Formula  Space group  System  Method  Remark  Surface energy [J/m2]
Nb5Mn4Ru(110) surface  P4/mmm, tetragonal  film thickness 8.6 Å  vdW-DF3-opt1  doubtful: it includes the strain energy of another functional's geometry  2.73
Rh2AgGa2(100) surface  P4/mbm, tetragonal  film thickness 14.2 Å  DFT (LDA)  doubtful: it includes the strain energy of another functional's geometry  1.99
Ca2Ru3O8(110) surface  C2/m, monoclinic  film thickness 9.9 Å  DFT-HSE06  doubtful: it includes the strain energy of another functional's geometry  0.89
HgTl4S2(100) surface  P-1, triclinic  film thickness 7.8 Å  PET-MAD-S 1.6+D3(BJ) (machine-learned potential)  -  0.29